HSE06 predicts that KLiGa2Br8 [R-3] has a theoretical least direct gap of 4.76 eV, a theoretical band gap with spin-orbit coupling of 4.59 eV and a theoretical least direct gap with spin-orbit coupling of 4.59 eV.
r2SCAN predicts that PdSc2Se [No. 63] has an electrons per atom (filled shells, Sc 3d) of 1.8, a band centre from the Fermi level (filled shells, Sc 3d) of -2.52 eV, an electrons per atom (filled shells, Pd 4d) of 9.3, a band centre from the Fermi level (filled shells, Pd 4d) of -3.53 eV, an electrons per atom (filled shells, Se 4p) of 4.8 and a band centre from the Fermi level (filled shells, Se 4p) of -4.87 eV.
r2SCAN+rVV10 predicts that Ca3TlCs4Br12 [No. 229] has a field gradient Vzz (Cs) of 0.25 ×10²¹ V/m², a field gradient's asymmetry (Cs) of 0.04, a quadrupole coupling size (Cs) of 0.021 MHz, a highest NQR line (Cs) of 0.004 MHz, a field gradient Vzz (Tl) of -0.094 ×10²¹ V/m² and a field gradient's asymmetry (Tl) of 0.01.
r2SCAN predicts that TiCu2Zn3 [P63/mmc] has an electrons per atom (filled shells, Ti 3d) of 3.3, a band centre from the Fermi level (filled shells, Ti 3d) of -1.61 eV, an electrons per atom (filled shells, Cu 3d) of 9.8, a band centre from the Fermi level (filled shells, Cu 3d) of -3.38 eV, an electrons per atom (filled shells, Zn 3d) of 10 and a band centre from the Fermi level (filled shells, Zn 3d) of -7.51 eV.
r2SCAN predicts that BaPd2Ga3 [Cmcm] has a mean Bader charge (Ba) of 1.20 e, a mean Bader charge (Pd) of -0.73 e and a mean Bader charge (Ga) of 0.09 e.
r2SCAN gives Au3Sr2Ge [No. 25] an absorption of a small sphere in water (400 to 700 nm) of 21 μm²/μm³ and an absorption of a small sphere in water (700 to 1350 nm) of 12 μm²/μm³.
r2SCAN predicts that GaCoCrV [No. 216] has a magnetisation of 0.23 T and a spin polarisation at Fermi level of -97 %.
r2SCAN gives BiNb3Ti4 [No. 123] a states at the Fermi level of 0.76 per eV per atom.